Simulation summary

Compound & Space group & Case & Functional & Remark & Formation energy [eV] \\
\hline
Pb$_{2}$SnSe$_{2}$Te & No. 164 & $\mathrm{V_{Pb}}^{0}$, 24-atom cell, from the pure elements & SOGGA & doubtful: it includes the strain energy of another functional's geometry & 1.52 \\
Ca$_{3}$LaNi$_{8}$ & No. 160 & $\mathrm{V_{Ca}}^{0}$ (next to 4 Ca and 12 Ni), 36-atom cell, from the pure elements & PBEsol & - & 1.13 \\
Pb$_{3}$Sn$_{2}$SSe$_{4}$ & No. 139 & $\mathrm{Se_{Pb}}^{0}$ (next to 6 Se), 30-atom cell, from the pure elements & SG4 & - & 1.99 \\
TaNi14Zn & P4/mmm & neutral Ta-on-Ni antisite (site 2 of 5), 32-atom cell, from the pure elements & PET-OMat-S (machine-learned potential) & - & -1.16 \\
RuCu8Al3 & P3m1 & neutral Al-on-Cu antisite (site 2 of 8), 36-atom cell, from the pure elements & HSE06 & doubtful: it includes the strain energy of another functional's geometry & -0.52 \\
VFeRh$_{14}$ & No. 123 & $\mathrm{Vac_{Rh}}^{0}$ (site 4 of 5), 32-atom cell, from the pure elements & PBEsol & - & 2.35 \\
BaTeSe2 & C2/c & neutral Se vacancy, 32-atom cell, from the pure elements & PBEsol & - & 0.78 \\
MgScRh$_{4}$ & No. 216 & $\mathrm{V_{Mg}}^{0}$, 24-atom cell, from the pure elements & PET-MAD-S 1.6 (machine-learned potential) & - & 2.85 \\
MnCoB$_{2}$ & No. 26 & $\mathrm{V_{B}}^{0}$ (site 1 of 2), 32-atom cell, from the pure elements & r2SCAN & - & 0.87 \\
BaPd2Ge & P63/mmc & neutral Ge vacancy, 32-atom cell, from the pure elements & PET-OMat-S (machine-learned potential) & - & 2.21 \\
TiMoAuAl & No. 47 & $\mathrm{Al_{Ti}}^{0}$, 32-atom cell, from the pure elements & r2SCAN & - & 0.41 \\
Y$_{2}$Pt$_{5}$Si$_{2}$ & No. 123 & $\mathrm{V_{Pt}}^{0}$ (next to 2 Si), 36-atom cell, from the pure elements & r²SCAN+SOC & doubtful: it includes the strain energy of another functional's geometry & 1.72 \\